DFT results

[r²SCAN-D4//ωB97X-D3(BJ)] gas-phase electron-impact dissociative ionization e + GeHCl → GeCl⁺ + H + 2e (remark: not checked against measurements): minimum energy thermochemically required for the reaction at 0 K = 10.19 eV
[r²SCAN+rVV10] RuO4 on the TiN(111) surface passivated by 1 ML of oxygen in the next nitrogen lattice sites, a third of it O-H groups and the rest bare O, undissociated, 1.08 molecules/nm² (remark: partly dissociated, with a bond stretched by over 18%; an idealized termination; a bond of the surface opens): deformation energy of the surface = 7.31 eV, distortion energy of the adsorbate, E_dist,ads = 6.76 eV, ΔE_int of the deformed adsorbate and slab = -18.09 eV, nonlocal dispersion component of E_ads = -0.08 eV, adsorption-induced change in zero-point energy = 0.02 eV, top harmonic vibrational wavenumber of the adsorbate = 1011 1/cm
[HSE06 on r²SCAN geometries] amorphous InGaZnO4 of low density (5.53 g/cm³), In atom (neighbours O at 2.10, 2.12, 2.14, 2.22, 2.36 and 2.46 Å; nearest metal Zn at 3.07 Å; 3.0 Å from the defect) at an O vacancy (charge +2; the missing O was bonded to 2 In and 1 Ga; nearest metals In at 2.5 Å, Ga at 3.0 Å, In at 3.0 Å, Zn at 3.1 Å and In at 3.3 Å) (remark: such values missed their lab check, which had only other elements; a learned potential made the glass): indium-115 quadrupolar coupling C_Q = 303 MHz, quadrupolar asymmetry parameter ηQ = 0.07
[scalar-relativistic r²SCAN] Ag + In system (two neutral atoms in free space), lowest-lying state found, unrestricted orbitals: number of excess majority-spin electrons at a distance of 0.35 Å = 4, number of excess majority-spin electrons at a distance of 0.4 Å = 2, number of excess majority-spin electrons at a distance of 0.45 Å = 0.00, number of excess majority-spin electrons at a distance of 0.5 Å = 6, number of excess majority-spin electrons at a distance of 0.7 Å = 2, number of excess majority-spin electrons at a distance of 0.8 Å = 2
[r²SCAN+rVV10//rev-vdW-DF2] CH2NCH(a) → CH2N(a) + CH(a), θ-CuAl2(001), Al termination (remark: the same calculation in rev-vdW-DF2 missed its lab check): activation energy (Ea) relative to the adsorbed reactant state = 1.36 eV
[ωB97M-V//r²SCAN+rVV10] a-SiO2 with a surface OH coverage of 4.1 per nm², reaction O-H* + RuCpEt(CO)2 → O-Ru(C5H5)(CO)2* + C2H6 (RuCpEt(CO)2 = dicarbonyl(cyclopentadienyl)(ethyl)ruthenium), 1.45 nm² supercell (remark: not checked against measurements; one patch of a glass that a learned potential made; the slab has a lower form): ΔE, separated reactants → adsorbed products = -1.59 eV, energy of the separated products relative to the separated reactants = -1.40 eV, desorption energy E_des of the gas-phase product = 0.19 eV
[harmonic transition-state theory on RPBE//rev-vdW-DF2] the reaction C2* → 2 C* on Ru(0001): log10 kf(200 °C) in s⁻¹ = 1.0, log10 kf(300 °C) in s⁻¹ = 3.1, log10 kf(400 °C) in s⁻¹ = 4.6, log10 kb (s⁻¹ per site, unit coverages) at 300 °C = -2.8
[PBEsol ΔSCF on HSE06 geometries] SiO2 on 4H-SiC(11-20), Si atom (bonded to 4 O at 1.61 to 1.63 Å; 4.8 Å into the amorphous SiO2 from the interface) in a stack (remark: atoms' shifts narrowly missed their lab check; one small model of the interface; the frozen core made Si's shifts 12% too large in test molecules; includes this model's interface dipole): ΔEB(Si 2p) referenced to the average line position inside the 4H-SiC layer = 2.32 eV, initial-state term of ΔEB(Si 2p) relative to the mean EB inside the 4H-SiC = 0.74 eV, core-hole screening contribution to the Si 2p shift with respect to the average line in the interior of the 4H-SiC = 1.58 eV
[DD-r²SCAN] periclase (MgO), H-H pair (H_i–H_i), energetically preferred configuration in each charge state (remark: not checked against measurements): lowest principal elastic dipole moment at charge 0 (positive sign: defect expands the lattice) = 11.7 eV, P2 (q = 0), elastic dipole tensor eigenvalue with P1 ≤ P2 ≤ P3 (positive for expansion) = 11.7 eV, highest principal component of the elastic dipole tensor, P_max (charge state 0, positive for expansion of the host) = 19.5 eV
[PBEsol ΔSCF on r²SCAN+rVV10 geometries] amorphous Al2O3 surface at a coverage of 7.2 OH per nm², O atom (bonded to S, and to Al of the surface) of intact adsorbed MeSO3H, adsorbed at a surface density of 0.90 × 10¹⁴ per cm² (remark: not checked against measurements; one small patch, and a learned potential made the glass; the surface is metastable, as it has a lower form; at best metastable, as a reacted form is lower): core-level shift (CLS) of O 1s with respect to O bound to S in the free methanesulfonic acid molecule = -0.37 eV
[r2SCAN] C40 NbSi2 [P6222]: cell length a = 4.795 Å, c lattice constant = 6.582 Å; vs measured: a = 4.79, c = 6.583 Å (hexagonal, powder, X-ray diffraction)
[r2SCAN] amorphous In-Zn-O (In:Zn = 5:1) containing one interstitial O2 molecule, at a site beside a void where it rests at charge 0 as a triplet O2 molecule, with O bonded to In at 2.37 Å, In at 2.44 Å, and O bonded to no metal (remark: a learned potential made the glass; not checked against measurements, and a related check on crystals missed; one site in one model; in a larger cell the conduction band may take its electrons; includes a lasting rearrangement of the glass): effective U of the defect = 0.26 eV
[r²SCAN+rVV10] NF3 adsorbed on bare cubic TaN(100), distorted, coverage 0.65 per nm², reacted: split into N (on Ta) and 3 × F (on Ta), 3 F-N bonds opened (remark: this method missed its lab check; the thin slab distorts; the surface is metastable, as it has a lower form): E_ads for reactive adsorption from the gas phase (negative if exothermic) = -14.43 eV
[r²SCAN+rVV10] Ba-doped polar orthorhombic HfO2 (Pca2₁) with Ba on 3.12% of cation sites and charge-compensating vacancies on 1.56% of O sites, (111) film, -3% biaxial strain, one Hf31BaO63 SQS (remark: not checked against measurements): ⟨ε^S⟩, static relative permittivity = 20.2, static dielectric constant normal to the film at fixed strain = 22.2, average high-frequency dielectric constant ε∞ = 4.75, static relative permittivity εr along the long axis a at constant strain = 17.9, clamped static relative permittivity along b = 20.2, static dielectric constant along the polar c axis at fixed strain = 22.5
[RPBE on rescaled r²SCAN geometries] Au [Fm-3m, #225], freestanding 1.47-nm-diameter nanowire oriented along the [111] direction, 69 atoms in one repeat length (remark: not checked against measurements): energy ΔE above the bulk crystalline phase (T = 0 K) = 0.206 eV atom⁻¹, (E − E_bulk)/A at 0 K (A the nominal surface area) = 0.67 J/m^2
[CCSD(T)//ωB97X-D3(BJ)] dissociative (e,2e) reaction of gas-phase CH2F2 leading to neutral CHF2 and the H⁺ ion: minimum energy thermochemically required for the reaction at 0 K = 17.92 eV
[r2SCAN] RhSi [Pnma, #62], nitrogen trapped by the silicon vacancy, 2 Si and 3 Rh around the nitrogen atom: N Bader charge = -1.62 e, Bader atomic volume of nitrogen = 12.1 Å³
[r²SCAN+rVV10 with PBEsol's Born charges and ε∞] rock-salt CaO, stress-free, space group Fm-3m, pseudocubic axes a ≤ b ≤ c, single domain at 0 K and fixed strain: static relative permittivity along the a axis = 14.2, static dielectric constant along b = 14.2, static εr along c = 14.2
[LDA on r²SCAN+rVV10 geometries] Sc in place of Al paired with O in place of N at the 180° domain wall on (10-10) in wurtzite AlN, the zigzag inversion boundary IDB*, charge +1, defect at (0.333, 0.667, 0) and (-0.333, 0.333, 0) of the non-polar parent's cell, one defect per 185 Å² of wall, wall moving held flat (remark: not checked against measurements): pristine-wall migration barrier for the same area of wall = 5.791 eV
[ωB97M-V//r²SCAN+rVV10] H/Si(001)-(2×1), reaction H* + H* → H2(g) (recombinative desorption; both atoms leave one Si atom) with both atoms from the first of two neighbouring top atoms that aren't dimerised (SiH-H and GeH-H), 2.36 nm² surface cell (remark: not checked against measurements; includes a rearrangement after desorption): desorption energy E_des (gaseous product) = -0.20 eV
[PBEsol] antiphase boundary on (1 1 1) with displacement vector 1/2[1 -1 0] in L12 Al3Lu (remark: not checked against measurements): excess energy per unit area of the APB = 0.616 J/m^2
[RPBE ΔSCF on r²SCAN+rVV10 geometries] bare (001) surface of C54-TiSi2, N atom (bonded to 2 H and N) of intact adsorbed N2H4, adsorbed at a surface density of 0.64 × 10¹⁴ per cm² (remark: not checked against measurements; the thin slab distorts; the surface is metastable, as it has a lower form): N 1s core-level shift relative to N bonded to 2 H and one N in gas-phase N2H4 after adding the work function of the adsorbate-free surface = -2.18 eV
[HSE06] HfZrO4 [Pc], Fe on Hf's site, polar orthorhombic phase, Hf and Zr in alternate (001) planes, charge 0, spin 3, about C1 symmetry, nucleus: Hf with 7 O at 2.02 to 2.31 Å, 4.0 Å from the atom with the most spin (remark: a lower, rearranged state exists): ∫(ρ↑ − ρ↓) dV over the atom's Voronoi cell = -0.009 electrons, d-orbital spin population in the atom's PAW sphere = -0.009 electrons
[ωB97M-V/SMD//B3LYP-D4] second intermediate in the aqueous cleavage of the Si-O bond of Si(OH)3-OSiH3 (a cluster model of SiO2) by water, 4 further explicit waters, in pure water, associative path; at this point: adduct: WBI of the Si–O bond to the leaving group = 0.32, IAO charge on the central Si atom = 1.88 e, IAO atomic charge on the departing O atom = -0.85 e